Q: What does optB88-vdW//r²SCAN+rVV10 give for the reaction Ru(tmm)(CO)3 → Ru(tmm)(CO)2* + CO* (Ru(tmm)(CO)3 = tricarbonyl(trimethylenemethane)ruthenium) at a full inhibitor layer of (dimethylamino)dimethyl(octyl)silane (bound by SiMe2(nOct)(NMe2) → SiC12H28N* + ½ H2; 1.1 per nm²) on bare TiN(100) surface (in-plane cell area 1.78 nm²) (remark: not checked against measurements; from a constrained structure, not a true saddle; other bonds change too; the top may be a constrained point on the way into the layer)?
A: The ΔE‡ relative to the separated reactants is 0.33 eV, the activation energy from the adsorbed state is 1.01 eV and the ΔE‡ shift of the TS level by the inhibitor (inhibited − uninhibited, best site on each) is 0.90 eV.

Task: estimate the transition-state theory on HSE06-D3(BJ)//r²SCAN+rVV10 result for the reaction [C6H6N]* + GaCl3 → Cl* + [C6H6N]GaCl2 at a full inhibitor layer of aniline (bound by aniline + OH* → C6H6N* + H2O; 4.2 per nm²) on a-HfO2 slab with 6.7 surface OH per nm² (1.19 nm² slab cell, gas phase at 10 Pa) (remark: not checked against measurements; from a constrained structure, not a true saddle; in the adsorbed product the ligand only bridges to the surface; one patch of a glass that a learned potential made; the top may be a constrained point on the way into the layer; with estimated vibrations).
Answer: log10 of the net rate per site in s⁻¹ at 150 °C, ignoring competing reactions -0.2, log10 of the net rate per site in s⁻¹ at 250 °C, ignoring competing reactions -0.4 and log10 of the net rate per site in s⁻¹ at 350 °C, ignoring competing reactions -0.5

Q: What does r²SCAN+rVV10 give for H2 adsorbed on a full inhibitor layer of 2,2,6,6-tetramethyl-3,5-heptanedione (enol) (bound by Hthd → C11H19O2* + ½ H2; 1.9 per nm²) on bare (0001) face of ruthenium (in-plane cell area 1.57 nm²)?
A: The change in surface dipole moment per simulation cell upon adsorption (positive when its positive end faces outward) is 0.02 e Å, the adsorbate-induced work function shift is -0.03 eV, the zero-point energy (ZPE) contribution to the adsorption energy is 0.12 eV and the harmonic ΔS of adsorption at 250 °C and 1 bar is -117 J/(mol K).

Q: What does transition-state theory on rev-vdW-DF2//r²SCAN+rVV10 give for tetrakis(dimethylamido)hafnium adsorbed on a full inhibitor layer of dichlorodimethylsilane (bound by SiMe2Cl2 → SiC2H6* + 2 Cl*; 2.0 per nm²) on bare (110) face of tungsten (in-plane cell area 1.48 nm²) (remark: not checked against measurements; the inhibitors move aside, over an unknown barrier; with estimated vibrations)?
A: The 150 °C rate constant for desorption as the intact molecule, as log10(k/s⁻¹) is 12.8.

Task: estimate the rev-vdW-DF2//r²SCAN+rVV10 result for the reaction O-H* + MoCl5 → O-MoCl4* + HCl at a full inhibitor layer of benzoic acid (bound by PhCOOH + OH* → C7H5O2* + H2O; 3.4 per nm²) on a-SiO2 slab with 4.1 surface OH per nm² (in-plane cell area 1.45 nm²) (remark: not checked against measurements; one patch of a glass that a learned potential made; the slab has a lower form).
Answer: energy of the adsorbed products relative to the separated reactants 0.62 eV and reaction energy to the fully separated products, referenced to the separated reactants 0.98 eV

Task: estimate the transition-state theory on r²SCAN+rVV10 result for the reaction C2H2N3* + H2O → triazole + OH* at a full inhibitor layer of 1,2,4-triazole (bound by triazole → C2H2N3* + ½ H2; 5.4 per nm²) on bare (111) face of copper (1.48 nm² slab cell, gas phase at 10 Pa) (remark: this method missed its lab check on layers' densities and losses; an upper limit; from a constrained structure, not a true saddle; includes a rearrangement of the surface; other bonds change too; with estimated vibrations).
Answer: Arrhenius activation energy of the reaction from the adsorbed state at 250 °C 0.35 eV, log10 of the prefactor of the reaction from the adsorbed state in s⁻¹ at 250 °C 15.3 and lg(k/s⁻¹) for the reaction starting from the adsorbed state, 250 °C 12.0